Calculations on pyrochlore-type Sc₂Si₂O₇ with the study of doping limits (r2SCAN, against HSE06's band edges) yield an n-type doping limit (E_CBM − EF) of 1.049 eV and an E_pin(p-type) − E_VBM of 1.21 eV.
Calculations on triclinic Bi₃In₅S₁₂ in No. 2 with the study of doping limits (r2SCAN, against HSE06's band edges) yield an n-type doping limit (E_CBM − EF) of 0.38 eV, an E_pin(p-type) − E_VBM of 0.97 eV and a larger of the doping-limit offsets EC − E_lim(n) and E_lim(p) − EV of 0.97 eV.
Calculations on tetragonal K₂ZnGeTe₄ in No. 121 with the study of doping limits (r2SCAN+rVV10, against HSE06's band edges) yield an n-type doping limit (E_CBM − EF) of -0.26 eV and an E_pin(p-type) − E_VBM of 0.19 eV.
With the study of doping limits (r2SCAN, against HSE06's band edges), we obtain for tetragonal LiCd₂InTe₄ in No. 121 an n-type doping limit (E_CBM − EF) of 0.38 eV and an E_pin(p-type) − E_VBM of 0.59 eV.
With the study of doping limits (r2SCAN+rVV10, against HSE06's band edges), we obtain for chalcopyrite LiInSe₂ an n-type doping limit (E_CBM − EF) of -0.10 eV and an E_pin(p-type) − E_VBM of 0.53 eV.
Calculations on Mg4Se3S in R3m with the study of doping limits (r2SCAN+rVV10, against HSE06's band edges) yield an n-type doping limit (E_CBM − EF) of -0.66 eV and an E_pin(p-type) − E_VBM of 0.36 eV.
With the study of doping limits (r2SCAN, against HSE06's band edges), we obtain for Sr9Pb3O2 in P-3m1 an n-type doping limit (E_CBM − EF) of -0.06 eV and an E_pin(p-type) − E_VBM of -0.44 eV.
Calculations on tetragonal Cu₂InGaTe₄ in No. 82 with the study of doping limits (r2SCAN, against HSE06's band edges) yield an n-type doping limit (E_CBM − EF) of 0.42 eV, an E_pin(p-type) − E_VBM of -0.30 eV and a doping limit (lesser of n-type and p-type) of -0.30 eV.
Calculations on Ga3PSe3 in Pmn21 with the study of doping limits (r2SCAN, against HSE06's band edges) yield an n-type doping limit (E_CBM − EF) of 0.37 eV and an E_pin(p-type) − E_VBM of -0.20 eV.
With the study of doping limits (r2SCAN+rVV10, against HSE06's band edges), we obtain for tetragonal Ga₂SiSe in No. 122 an n-type doping limit (E_CBM − EF) of 0.51 eV and an E_pin(p-type) − E_VBM of 0.32 eV.
Calculations on tetragonal CdZnS₂ in No. 115 with the study of doping limits (r2SCAN, against HSE06's band edges) yield an n-type doping limit (E_CBM − EF) of -0.41 eV and an E_pin(p-type) − E_VBM of -0.08 eV.
With the study of doping limits (r2SCAN, against HSE06's band edges), we obtain for orthorhombic RaTm₂O₄ in No. 63 an n-type doping limit (E_CBM − EF) of -0.01 eV and an E_pin(p-type) − E_VBM of 0.68 eV.